First-principles data

At the MACE-MPA-0+D3(BJ) (machine-learned potential) level, PtSnSSe3 in Pm shows a bulk modulus of 43 GPa. According to PBEsol, Fr2AsOF5 in I4mm (at 4.5 GPa) has a volume of 18 Å³ per atom. According to MS-PBEl, TiCr5Ga2 in P-4m2 (+3% uniaxial strain along [100]) has a density of states within about 0.2 eV of the Fermi level of 0.677 states/eV per atom. At the HSE06 level, Au3Cu in P63/mmc shows a computed band gap of 0.0 eV. When Au3Cu (ordered L1_2, Pm-3m) is measured, the band gap is 0 eV (metallic, no gap).